First-principles data

When TiW in #65 ((001) biaxial strain, ε = -2%) is calculated with DFT (PBEsol), the unit-cell edge length a is 3.078 Å, the b lattice parameter is 4.428 Å, the lattice parameter c is 4.512 Å, the density ρ is 12.51 g/cm³, the avg. NN distance rNN is 2.697 Å and the min. Ti–1NN distance is 2.697 Å.
When Li₂TaPO₆ in #83 is calculated with PET-OMAD-S (machine-learned potential), the bulk modulus B0 is 188 GPa.
We ran DFT (PBEsol) on BaSr₃F₈ in #166 ((0001) biaxial strain, ε = +1%) and found that its out-of-plane strain ε⊥ for the (0001) orientation is -0.887 %.
When R8 Si in #148 is calculated with DFT (PBEsol), the density ρ is 2.619 g/cm³, the avg. NN distance rNN is 2.362 Å, the unit-cell edge length a is 9.379 Å, the lattice parameter c is 5.610 Å and the mean bond length between the Si site and its 4 nearest neighbours is 2.370 Å. Experiment gives Si (phase not stated) a density of 2.33 g/cm³ (77 K).
We ran DFT-LDA on Hf₃Nb₂ in #156 (remark: doubtful: it includes the strain energy of another functional's geometry) and found that its ΔEf is 0.2 eV/atom.
We ran DFT (r2SCAN) on W₇Mo in #115 and found that its ΔEf is 0.1 eV/atom.
We ran MACE-MPA-0 (machine-learned potential) on Ni₃Cu₃Sn₂ in #166 (at 5 GPa) and found that its volume per atom is 13 Å^3/atom.
We ran rSCAN on HfCrSb₂ in #164 (+2% biaxial strain parallel to (0001), zero out-of-plane strain) and found that its magnetic moment per atom is 0.0 μB/atom.
We ran DFT (PBE) on Tc₂Al in #139 (-2.25% strain along the [001] axis, no transverse cell relaxation) and found that its DOS near EF (about ±0.2 eV) is 0.529 states/eV per atom and its mean Fermi speed is 4.507 10⁵ m/s.
When a sheet of WMoTe4 is calculated with DFT (PBE), the unit-cell edge length a is 3.478 Å, the b lattice parameter is 6.331 Å, the avg. NN distance rNN is 2.749 Å and the separation of the outermost nuclei along the surface normal is 4.153 Å.
When SnZrO3 in Pm-3m is calculated with DFT (PBE), the electron effective mass m* is 0.25 mₑ.
We ran DFT-LDA on CaH2 in P42/mnm and found that its calculated E_gap is 2.3 eV.
When CoNi₄Si₁₀ in #71 (uniaxial [001] strain of +2%) is calculated with DFT (PBE), the unit-cell edge length a is 3.842 Å, the b lattice parameter is 5.319 Å, the lattice parameter c is 19.57 Å, the density ρ is 4.771 g/cm³, the avg. NN distance rNN is 2.336 Å and the min. Ni–1NN distance is 2.341 Å.
We ran DFT (r2SCAN) on H₂ZnSO₅ in #2 ((100) biaxial strain, ε = -1.2%) and found that its unit-cell edge length a is 5.135 Å, its b lattice parameter is 5.071 Å, its lattice parameter c is 7.398 Å, its density ρ is 3.459 g/cm³, its avg. NN distance rNN is 1.374 Å and its min. Zn–1NN distance is 2.034 Å. In the lab, unstrained H2ZnSO5 (C2/c) shows a density of 3.28 g/cm³ (288 K).
We ran r²SCAN+rVV10 on WReS₄ in #6 (remark: doubtful: it includes the strain energy of another functional's geometry) and found that its ΔEf is -0.7 eV/atom.
We ran DFT (PBE) on fluorite CaF₂ ((111) biaxial strain, ε = -0.5%) and found that its electron effective mass m* is 0.56 mₑ.